Calculated properties

Ni2SrSi2N [I4/mmm] by r2SCAN meta-GGA => density of states N(E) averaged over approximately EF ± 0.2 eV 0.330 states/eV per atom
Ni2Nb [P6/mmm] by r2SCAN meta-GGA (remark: without LO-TO splitting) => maximum zone-center phonon frequency (no LO-TO splitting) 272 cm⁻¹